Computed values

Crystal  Case  Method  Remark  Result
(0001) face of β-Si3N4 bearing 6.0 NH2 and 6.0 NH per 100 Å²  reaction N-H* + AlHMe2 → N-AlMe2* + H2 (first ligand exchange), simulation box cross-sectional area: 1.50 nm2  r2SCAN+rVV10  this method missed its lab check on barriers  reaction barrier with respect to the adsorbed initial state 1.14 eV; saddle-point energy relative to the reactant asymptote -0.52 eV; activation barrier for the reverse reaction, starting from the adsorbed products 0.70 eV
alpha-cristobalite SiO2 (101) surface, single silanol coverage 4.9 /nm²  reaction O-Co(iPr-amd)* + H2S → O-Co(SH)* + HiPr-amd (co-reactant's ligand exchange; following O-H* + Co(iPr-amd)2 → O-Co(iPr-amd)* + HiPr-amd; the grafted Co is bonded to one O and one OH of the surface; iPr-amd = N,N'-diisopropylacetamidinato), slab model with a 1.63 nm² lateral cell  rev-vdW-DF2//r2SCAN+rVV10  r2SCAN+rVV10 missed its lab check on barriers; the reference surface isn't in its lowest form; the reference surface relaxed to a lower form  energy barrier measured from the adsorbed state 0.11 eV; ΔE_TS with reactants at infinite separation as reference -0.35 eV; E_a,rev (from adsorbed products) 0.60 eV; overall activation energy, largest rise from any state to a later one, with desorption included 1.18 eV
hydroxylated anatase TiO2(001) with 4.7 terminal OH/nm²  reaction O-H* + TiCp2Me2 → O-Ti(C5H5)2Me* + CH4 (first ligand exchange), slab model with a 1.28 nm² lateral cell  HSE06-D3(BJ)//r2SCAN+rVV10  r2SCAN+rVV10 missed its lab check on barriers  energy barrier measured from the adsorbed state 0.41 eV; ΔE_TS with reactants at infinite separation as reference -0.53 eV; E_a,rev (from adsorbed products) 2.17 eV; overall activation energy, largest rise from any state to a later one, with desorption included 0.41 eV
H-terminated Ge(110)  reaction Si2H6(g) + H* → Si2H5* + H2(g) (exchange with a surface group; the molecule's Si atom gives one of its own H atoms to the leaving group, and takes the surface's) at a surface Ge atom, slab model with a 1.36 nm² lateral cell  r2SCAN+rVV10  not checked against measurements  energy barrier measured from the adsorbed state 2.10 eV; ΔE_TS with reactants at infinite separation as reference 1.88 eV; E_a,rev (from adsorbed products) 2.28 eV; overall activation energy, largest rise from any state to a later one, with desorption included 2.10 eV
Br-terminated Si(100)-(2×1), one Br per dimer atom  etch step (*Si)2SiBr2 → the surface without it + SiBr2(g) (SiBr2 leaving; once the site has reacted with 1 Br2), periodic surface cell, 1.18 nm² in area  RPBE//r2SCAN+rVV10  r2SCAN+rVV10 missed its lab check on barriers; includes the strain of a crowded layer; one ligand starts as a bridge to another atom; other bonds change too  energy barrier 0.80 eV; reverse activation barrier relative to the adsorbed products 1.90 eV; overall energy barrier, desorption included (largest energy rise from any state to any later state) 0.80 eV
InAs(110) surface without adsorbates  reaction Zn(CH3)2(g) → ZnCH3* + CH3* (dissociative adsorption; ZnCH3 goes to the As atom and CH3 to the In atom) at two bonded surface atoms (bare In and bare As), slab model with a 1.57 nm² lateral cell  rev-vdW-DF2//r2SCAN+rVV10  r2SCAN+rVV10 missed its lab check on barriers  energy barrier measured from the adsorbed state 0.37 eV; ΔE_TS with reactants at infinite separation as reference -0.16 eV; barrier for the reverse reaction 0.67 eV; energetic span of the reaction path (largest rise from any state to a later one) 0.37 eV
fluorinated (10-10)-oriented wurtzite ZnO, fluorine areal density 11.9×10¹⁴ cm⁻²  ligand transfer F* + SiHCl3 → Cl* + SiHFCl2, which hands Cl to a top Zn atom (originally bonded to 4 F and 1 O), periodic surface cell, 1.34 nm² in area  r2SCAN+rVV10  this method missed its lab check on barriers; a higher saddle may lie on the way; the saddle covers only a later part of the step; the surface is metastable, as it has a lower form  energy barrier from the adsorbed state 0.35 eV; saddle-point energy relative to the separated reactants -0.20 eV
uncovered Pd(111) surface  reaction N2H4 → NHNH2* + H* (dissociative adsorption), slab model with a 1.05 nm² lateral cell  rev-vdW-DF2//r2SCAN+rVV10  r2SCAN+rVV10 missed its lab check on barriers; its electronic state is in doubt  energy barrier measured from the adsorbed state 0.91 eV; ΔE_TS with reactants at infinite separation as reference -0.27 eV; barrier for the reverse reaction 0.92 eV
RuO2(110) at zero adsorbate coverage  etch step CCl4(g) → CCl3 (on 1 Ru) + Cl (on 1 Ru), where the CCl3 is held only through its Cl, with no bond from its C to the surface (CCl4 breaking its C-Cl bond), periodic surface cell, 1.18 nm² in area  RPBE//r2SCAN+rVV10  not checked against measurements; its electronic state is in doubt; r2SCAN+rVV10's magnetism here may be an artefact  energy barrier from the adsorbed state 0.22 eV; saddle-point energy relative to the separated reactants 0.47 eV; effective barrier, defined as the largest rise from any state to a later state 0.47 eV
GaN(10-10) surface without adsorbates  reaction Ga(CH3)3(g) → Ga(CH3)2* + CH3* (dissociative adsorption; Ga(CH3)2 goes to the N atom and CH3 to the Ga atom) at two top atoms that face each other across a trough (bare Ga and bare N), slab model with a 1.32 nm² lateral cell  r2SCAN+rVV10  this method missed its lab check on barriers  energy barrier measured from the adsorbed state 0.02 eV; ΔE_TS with reactants at infinite separation as reference -1.65 eV; barrier for the reverse reaction 0.36 eV
amorphous GeSe  reaction Ge-Se + H2O → Ge-OH + H-Se of one molecule with one Ge-Se bond, at the bond with the lowest transition state found  r2SCAN on r2SCAN+rVV10 geometries  barely checked against measurements; a learned potential made the glass; probably about 0.2 eV too low, to judge by coupled cluster on molecules  energy barrier relative to the most stable pre-reaction complex at the bond 0.69 eV
pristine (1-102) facet of α-Al2O3  etch step Cl2(g) → Cl (on 1 Al) + Cl (on 1 O) (Cl2 breaking its Cl-Cl bond), simulation box with 1.22 nm² in-plane area  RPBE//r2SCAN+rVV10  not checked against measurements; a lower path may exist  activation energy E_a with respect to the adsorbed reactant state 0.73 eV; saddle-point energy relative to the separated-reactant asymptote 0.55 eV; reverse activation barrier 0.32 eV
InN(11-20) surface without adsorbates  reaction N2H4(g) → N2H3* + H* (dissociative adsorption; N2H3 goes to the In atom and H to the N atom) at two bonded surface atoms (bare In and bare N), slab model with a 1.40 nm² lateral cell  rev-vdW-DF2//r2SCAN+rVV10  r2SCAN+rVV10 missed its lab check on barriers; a higher saddle may lie on the way  energy barrier measured from the adsorbed state 1.13 eV; ΔE_TS with reactants at infinite separation as reference -0.72 eV; reverse barrier from an intermediate 0.52 eV
fluorinated m-HfO2(-111) with 18.3 F/nm²  ligand transfer F* + SiBr4 → Br* + SiFBr3, which hands Br to a top Hf atom (originally bonded to 5 F and 3 O), periodic surface cell, 1.31 nm² in area  r2SCAN+rVV10  this method missed its lab check on barriers; a higher saddle may lie on the way; a lower path may exist; the starting site has a lower form; the surface is metastable, as it has a lower form  energy barrier from the adsorbed state 1.13 eV; saddle-point energy relative to the separated reactants 0.62 eV; reverse activation barrier relative to the adsorbed products 0.50 eV
hydrogenated amorphous carbon (a-C:H) with 36% H (modelled as C96H54)  reaction C=C + NH3 → C(NH2)-CH of one molecule with one C=C bond, at the bond with the lowest transition state found  rev-vdW-DF2 on r2SCAN+rVV10 geometries  barely checked against measurements; the glass is a bond-switching model; probably about 0.2 eV too low, to judge by coupled cluster on molecules  energy barrier relative to the most stable pre-reaction complex at the bond 2.00 eV
3C-SiC(001)-2×1 with H on all other surface sites  reaction SiH2(g) → SiH2* (addition to dangling bonds; one Si atom bonds to the bare site) at a bare Si atom, H* on an Si next to the site, 1.52 nm² cell  r2SCAN+rVV10  this method missed its lab check on barriers; no saddle was found  ΔE‡ (from the start of the path) 0.00 eV
bare hexagonal La2O3(0001)  etch step *OH + *OH → *O + H2O(g) (H2O forming from OH and a neighbouring OH; once the site has reacted with 2 HCl), 1.20 nm² cell  rev-vdW-DF2//r2SCAN+rVV10  not checked against measurements; other bonds change too; the initial surface may have a lower form  reaction barrier 0.89 eV; E_a,rev (from adsorbed products) 0.29 eV; overall activation energy (maximum energy rise from any state to any later state, desorption included) 1.26 eV
borosilicate glass with four B to 15 Si (modelled as Si30B8O72)  reaction Si-O + NH3 → Si-NH2 + H-O of one molecule with one Si-O bond, at the bond with the lowest transition state found  PBE0-D3(BJ) on r2SCAN+rVV10 geometries  barely checked against measurements; the glass is a bond-switching model; probably about 0.2 eV too low, to judge by coupled cluster on molecules  energy barrier relative to the most stable pre-reaction complex at the bond 0.57 eV
hydroxylated β-Ga2O3(010) surface (5.8 terminal OH nm⁻², 5.8 bridging OH nm⁻²)  reaction O-H* + AlCl3 → O-AlCl2* + HCl (first ligand exchange), slab model with a 1.37 nm² lateral cell  rev-vdW-DF2//r2SCAN+rVV10  r2SCAN+rVV10 missed its lab check on barriers; a lower path may exist; the saddle may be that of another motion  transition-state energy relative to an intermediate 1.00 eV; ΔE_TS with reactants at infinite separation as reference -1.81 eV; reverse barrier from an intermediate 1.00 eV
otherwise clean Ge(001)-2×1  reaction CH3* + H* → CH4(g) (recombinative desorption) at neighbouring atoms of two dimers in one row (Ge-CH3 and Sn-H), 2.56 nm² cell  HSE06-D3(BJ)//r2SCAN+rVV10  r2SCAN+rVV10 missed its lab check on barriers  activation energy E_a 2.56 eV; E_a,rev (from adsorbed products) 2.26 eV
otherwise adsorbate-free Si0.5Ge0.5(001) 2×1 surface, epitaxially strained to Si (−2.0%)  reaction SiH2Cl* → SiH2* + Cl* (decomposition of an adsorbed fragment; the group's Cl moves to a surface Si atom that is three or more bonds from its site, and its Si atom bonds to a surface Si atom that is two bonds from its site) at the two atoms of one dimer (Si-SiH2Cl and Si-Cl), slab model with a 2.36 nm² lateral cell  RPBE//r2SCAN+rVV10  r2SCAN+rVV10 missed its lab check on barriers; a state with two lone dangling bonds may have a lower, spin-polarized form; one random arrangement of the alloy; the reference surface relaxed to a lower form  activation energy E_a 0.75 eV; barrier for the reverse reaction 1.04 eV
non-crystalline TiSi2O6  reaction Si-O + H2O → Si-OH + H-O of one molecule with one Si-O bond, at a typical Si–O–Si linkage of 155°, breaking bond 1.61 Å, target Si bonded to 4 O, leaving O to 2 Si  PBE0-D3(BJ) on r2SCAN+rVV10 geometries  barely checked against measurements; a learned potential made the glass; other bonds change too; probably about 0.2 eV too low, to judge by coupled cluster on molecules; the search is unsure in glasses with a metal; includes the molecule's move from another atom, where it may react more easily  energy barrier relative to the most stable pre-reaction complex at the bond 1.74 eV
hydroxylated m-ZrO2(-111) (2.3 terminal OH, 2.3 bridging OH, 2.3 H2O per nm²)  etch step *Zr + *OH + HF(g) + NH3(g) → *Zr-F + H2O(g) + NH3(g) (HF turning OH into H2O, with NH3 as the proton's relay), simulation box with 1.33 nm² in-plane area  RPBE//r2SCAN+rVV10  not checked against measurements; a higher saddle may lie on the way; the saddle covers only a later part of the step  E_act (measured from the beginning of the reaction pathway) 0.02 eV; saddle-point energy relative to the separated-reactant asymptote -1.08 eV
bare AlAs (001) slab with a c(4×4)β surface reconstruction  reaction AsH2C(CH3)3(g) → AsHC(CH3)3* + H* (dissociative adsorption) at the two atoms of one dimer (bare As and bare As), middle dimer in its block, cell area 1.28 nm²  HSE06-D3(BJ)//r2SCAN+rVV10  r2SCAN+rVV10 missed its lab check on barriers  energy barrier measured from the adsorbed state 1.90 eV; ΔE_TS with reactants at infinite separation as reference 1.18 eV; energetic span of the reaction path (largest rise from any state to a later one) 1.90 eV